- SrPd₂Al₉ intermetallic [I4₁/amd]: r²SCAN unscreened Drude ħω_p 3.60 eV, lowest unscreened intraband plasma energy over electric-field directions 2.82 eV, lowest plasmon energy 15.22 eV, plasmonic figure of merit −ε′/ε″ at 633 nm 0.43, αs (opaque sample) 30 %, visible light transmittance of a 10 nm film 16 %
- cobalt palladium phosphide CoPd₅P [P4/mmm]: r²SCAN modulus of elasticity in shear 64.3 GPa, Young's modulus 172 GPa, Poisson's ratio ν 0.34, mass per unit volume 10.1 g/cm^3, inverse volume compressibility 179 GPa, Ranganathan–Ostoja-Starzewski anisotropy index 0.44
- Ba2ZrGeO6 [Fm-3m]: r²SCAN B0 175 GPa
- Ti2NiZn3 [P6/mmm]: r²SCAN hyperbolic window width 0.00 eV, absorptive part ε2 of the interband dielectric function averaged from 800 to 2500 nm 37
- C₃H₁₁ClNOP [P1̄]: r2SCAN+rVV10 calculated lowest direct bandgap 5.66 eV
- TiV5Ga2 [P-4m2]: r²SCAN electronic density of states at the Fermi level N(EF) 0.91 per eV per atom
- MnV₂O₆ (manganese(II) metavanadate) [P3̄1m]: r2SCAN+U V–O nearest-neighbor distance 1.87 Å, Mn–O nearest-neighbor distance 2.13 Å
- V₂OF₄ [C2/c]: r2SCAN+U V 3d orbital occupancy per atom 3.1, occupied V 3d band center relative to the valence band maximum -2.28 eV, O 2p orbital occupancy per atom 4.7, occupied O 2p band center relative to the valence band maximum -4.22 eV, F 2p orbital occupancy per atom 5.6, occupied F 2p band center relative to the valence band maximum -5.84 eV
- Ta₄MnNi intermetallic [I422]: r²SCAN optical dielectric constant (real part, 633 nm) -2.5, imaginary part of the relative permittivity at 633 nm 27
- potassium sodium rhodium hydride K₂NaRhH₆ [P3̄m1]: r²SCAN heat of formation -0.41 eV per atom
- Ba₂Mn(HPO₄)₂(H₂PO₄)₂ [P2₁/c]: r2SCAN+U hole eff. mass (a direction) 11 m_0
- K₃Sb(NO₃)₃F₃ [Cmc2₁], 121Sb Mössbauer spectrum: r²SCAN Sb IS vs. InSb -5.52 mm/s, quadrupolar coupling constant at the Sb nucleus 16.14 mm/s, Sb-site Vzz -36.8 ×10²¹ V/m², quadrupole asymmetry parameter for antimony 0.03
- LaPtZnGa₂ intermetallic [Imm2]: r²SCAN optical dielectric constant (real part, 633 nm) -10, imaginary part of the relative permittivity at 633 nm 17
- lithium lanthanum antimonide Li₃LaSb₂ [P3̄m1]: r²SCAN Li–Sb nearest-neighbor distance 2.78 Å, NN Li–Li separation 2.88 Å, La–Sb nearest-neighbor distance 3.30 Å
- sodium cerium thorium selenide Na₃Ce₂ThSe₆ [C2/m]: r2SCAN+rVV10 calculated energy gap including spin-orbit interaction 0.00 eV
- LaTa₂O₅N [P2₁]: r²SCAN mean La Bader volume 18.0 Å³, mean Ta Bader volume 9.4 Å³, mean O Bader volume 13.2 Å³, mean N Bader volume 15.1 Å³